Simulation summary

Calculations on Cd5HgTe6 (P3m1, no. 156) with r²SCAN (remark: doubtful: it includes the strain energy of another functional's geometry) yield an E_form of -0.49 eV per atom. Calculations on Eu4ZrAl15 (R-3m, no. 166) with PBE+U yield an E_form of -0.20 eV per atom. With GGA-PBEsol, we obtain for Zn5Sn (R32) (remark: doubtful: it includes the strain energy of another functional's geometry) an E_form of 0.12 eV per atom. Measurements on PbTiO3 (P4mm) find a formation enthalpy of -2.4765 eV/atom (298 K). With BLYP, we obtain for cubic PbTiO3 (Pm-3m, no. 221) an E_form of -2.47 eV per atom. With GGA-PBE, we obtain for Ga6BSb7 (R3m, no. 160) an E_form of -0.01 eV per atom. With PET-MAD-S 1.6 (machine-learned potential), we obtain for HfSi4C5 (R3m) an E_form of -0.22 eV per atom. With r²SCAN, we obtain for HfNb2N3 (I4/mmm, no. 139) (remark: doubtful: it includes the strain energy of another functional's geometry) an E_form of -1.48 eV per atom. Calculations on Ti4Ni3P8 (P-4m2, no. 115) with GGA-PBE yield an E_form of -0.81 eV per atom. Calculations on Li2CdSnGa2 (R3m, no. 160) with GGA-PBE yield an E_form of -0.17 eV per atom. With LDA, we obtain for SrAl2ZrO6 (R32, no. 155) an E_form of -3.47 eV per atom. With GGA-PBEsol, we obtain for VTaNbC3 (C2/m) (C2/m order with 67% unlike pairs) an E_form of -0.59 eV per atom. Calculations on Mg3Mn3In2 (C2, no. 5) with GGA-PBE yield an E_form of 0.15 eV per atom.